First-principles data

We ran r2SCAN+rVV10 on SnS₂ (tin disulfide) in No. 164 (1T phase, [101̄0] uniaxial tensile loading, remaining stresses relaxed to zero) (remark: past the first instability in r2SCAN+rVV10) and found that its shortest Sn–S bond length at peak stress among bonds present in the unstrained crystal is 2.53 Å and its longest Sn-S distance at maximum stress among pairs that are neighbours in the undeformed lattice is 2.93 Å.